[DFT-r2SCAN] AlCo6Ti5 [Immm, orthorhombic]: compression modulus = 166 GPa
[DFT-r2SCAN] Dy2Ir2Li [Immm, orthorhombic], (011) surface plane: specific surface energy = 1.36 J m-2
[DFT-PBEsol] Nb8Ni2PdSb4 [I-42m, tetragonal], interstitial fluorine (F_i): F–host binding energy for a single guest atom = 1.89 eV, excess volume of the cell with one added F atom over the pristine cell = 10.4 Å³, ΔM_tot of the cell on adding one F atom = 0.00 Bohr magnetons
[DFT-r2SCAN] Al24CO48Se3Sr16 [F-43m, cubic] (remark: the magnetic order is undecided): max. atomic moment = 1.50 Bohr magnetons, net magnetization = 0.01 T, magnitude of the spin polarization at the Fermi level = 100 %
[DFT-r2SCAN] Si2Ti2W [P4/mbm, tetragonal], (111) surface plane: specific surface energy = 2.39 J m-2
[HSE06+D3] As8Te3S9 [P-1]: ΔHf = -0.05 eV/atom
[DFT-r2SCAN] Ba4CoRe2O12 [R-3m]: crystal density = 7.46 g/cc, formation energy ΔEcp relative to the most competing phases = -51 meV/atom, cohesive energy (E_coh) = 5.74 eV/atom
[DFT-r2SCAN] SbTaTi [I4/mmm, tetragonal]: ΔHf = -0.17 eV/atom
[DFT-r2SCAN] monoclinic gadolinium molybdate: crystal density = 5.64 g/cc, formation energy ΔEcp relative to the most competing phases = -20 meV/atom, cohesive energy (E_coh) = 6.17 eV/atom; vs observed: Gd2Mo3O12 (phase not stated): density = 4.6 g/cm³
[r2SCAN+rVV10] silver thioarsenate (Ag3AsS4) [Pmn21, orthorhombic]: Wulff-shape surface energy Σγ_hkl A_hkl/ΣA_hkl = 0.346 J m-2, E_f of a 5 nm nanoparticle = -0.069 eV/atom
[r2SCAN+rVV10] As2Te4Zr5 [C2/m, monoclinic]: crystal density = 6.79 g/cc, formation energy ΔEcp relative to the most competing phases = -6 meV/atom, cohesive energy (E_coh) = 5.35 eV/atom, D(EF) = 0.61 per eV per atom
[DFT-r2SCAN] Ni3Sn2Y [P6/mmm, hexagonal]: crystal density = 8.04 g/cc, formation energy ΔEcp relative to the most competing phases = 123 meV/atom, cohesive energy (E_coh) = 4.40 eV/atom, D(EF) = 0.74 per eV per atom
[DFT-HSE06] AsSe3Tl [R3m, rhombohedral]: theoretical energy band gap = 0.60 eV
[DFT-r2SCAN] pyrochlore iridate Y2Ir2O7: compression modulus = 218 GPa
[DFT-r2SCAN] Ti5Te8 [C2/m]: ΔHf = -0.86 eV/atom
[DFT-r2SCAN] M-fergusonite samarium niobate: elastic shear modulus = 57 GPa, Young modulus = 151 GPa